Simulation summary

LDA run on In2PSb (space group R3m) finished: bulk elastic modulus = 55 GPa
HISS run on VNb2TiN4 (space group Pmm2) finished: calculated Eg = 0.00 eV
HSE06 run on GaTaSeCl4 (space group C2), uniaxial strain ε = -1% along [100] finished: calculated Eg = 2.47 eV
PBEsol run on Ir3V (space group Pm-3m), P = 9 GPa (remark: without LO-TO splitting) finished: maximum zone-center phonon frequency (no LO-TO splitting) = 197 cm⁻¹
PET-OMat-S (machine-learned potential) run on PbSnSeTe (space group C2) finished: mixing energy relative to Pb2SeTe and Sn2SeTe in the Pmm2 structure = 1.460 meV atom⁻¹
B1WC run on AlB3N4 (space group P-4m2), +3.6% biaxial strain in (001), no Poisson relaxation finished: calculated direct band gap = 4.467 eV
PET-OMat-S (machine-learned potential) run on SnFe2Si3 (space group I4mm) finished: bulk elastic modulus = 136 GPa
DD-RSH-CAM run on SnPbSi2O8 (space group Cmm2) finished: calculated Eg = 3.52 eV
PBEsol run on AuCuLu2 (space group Fm-3m) finished: lowest q = 0 optical phonon frequency ν_opt (minus sign if imaginary) = 66.60 cm⁻¹
PET-MAD-S 1.6+D3(BJ) (machine-learned potential) run on Ba4Ge3O10 (space group I4/mmm), uniaxial strain ε = +0.75% along [110] finished: mean atomic volume = 13.1 A^3/atom
PBEsol run on Sn3Si3N8 (space group R-3m) finished: εs = 15.4
PET-OMAD-S (machine-learned potential) run on AlTaW2 (space group P42/mmc) finished: formation energy = -0.08 eV atom⁻¹